When a neutral Al vacancy (site 2 of 2) in LaFeAl2O6 (space group R3) (40-atom cell) is calculated with TASK (remark: not the ground state), the net spin moment of the cell is 17 μB and the largest spin moment on one atom is 4.194 μB.

When the Ti-Pt-Ni-Al compound Ti2PtNiAl2 (space group P-6m2) is calculated with r2SCAN+rVV10, the density of states within about 0.2 eV of the Fermi level is 0.724 states/eV per atom.

We ran PET-OMAD-S (machine-learned potential) on ordered Sn0.6Ge0.4 (space group R3m) and found that its shear modulus (Hill average) is 21.47 GPa, its Young's modulus (Hill average) is 55.73 GPa, its elastic constant C11 is 77.93 GPa, its elastic constant C12 is 30.50 GPa, its elastic constant C13 is 27.50 GPa and its elastic constant C33 is 86.06 GPa.

When a Cl substitutional on O (site 3 of 3) in Ca6O5F (space group C2/m) (1 in every 15 substituted) is calculated with r²SCAN, the lattice constant a is 5.948 Å, the lattice constant b is 10.28 Å, the lattice constant c is 5.953 Å, the mean distance from the doped site to its 6 nearest neighbours is 2.588 Å and the change in volume per atom is 3.208 %.

When the Cr-Ir compound CrIr3 (space group Pm-3m) is calculated with rMGGAC, the density of states within about 0.4 eV of the Fermi level is 0.689 states/eV per atom, the spin polarisation near the Fermi level is 35.57 % and the largest spin moment on one atom is 2.583 μB.

When strontium tantalum nickel arsenide (SrTaNiAs2) (space group F222) is calculated with HSE, the elastic constant C33 is 102.1 GPa, the elastic constant C44 is 19.01 GPa, the Poisson's ratio (Hill average) is 0.340, the longitudinal speed of sound in a polycrystal is 3.862 km/s, the transverse speed of sound in a polycrystal is 1.902 km/s and the elastic Debye temperature is 231.6 K.

When a Ni substitutional on Rh in Ir-Rh-Co compound IrRh2Co4 (space group C2/m) (1 in every 10 substituted) is calculated with GGA-PBEsol, the lattice constant a is 8.484 Å, the lattice constant b is 2.597 Å, the lattice constant c is 7.578 Å, the mean distance from the doped site to its 12 nearest neighbours is 2.538 Å and the change in volume per atom is -0.760 %.

When Hf substituting for Pt in Pt2Si (space group I4/mmm) (1 in 16) is calculated with r2SCAN+SOC (remark: doubtful), the substitution energy is 0.81 eV.

We ran GGA-PBEsol on the Zr-Ta-Co-Ni compound ZrTaCoNi3 (space group R3m) and found that its energy of mixing from ZrTaCo4 and ZrTaNi4 in the F-43m structure is -4.180 meV/atom.

We ran PET-MAD-S 1.6 (machine-learned potential) on a (1 1 0) slab of sellaite (magnesium difluoride) (slab thickness = 13.1 Å) and found that its surface energy is 0.77 J/m².

When BaCdS2O8 (space group P-1) is calculated with r²SCAN, the computed band gap is 5.30 eV.

When a (110) film of Ti3WRu2 (about 9 Å thick, with Co for the outermost Ru) is calculated with vdW-DF-cx (remark: doubtful), the net moment is 0.00 μB per atom.

When a nanosheet of GeGaSbSe (space group P3m1) (2L) is calculated with r2SCAN+D3(BJ), the mean electron mass is 0.16 electron masses.

We ran HSE on a (0 1 0) slab of La-Ni-Ga compound La2Ni2Ga (space group C2/c) (slab thickness = 8.2 Å) and found that its work function is 2.98 eV.

When a Se substitutional on N in chalcopyrite zinc tin nitride (1 in every 16 substituted) is calculated with r²SCAN, the substitution energy is 1.15 eV.

We ran r²SCAN on a nanosheet of HfTeSe4 (space group C2/m) (1L) and found that its ionization potential is 5.80 eV.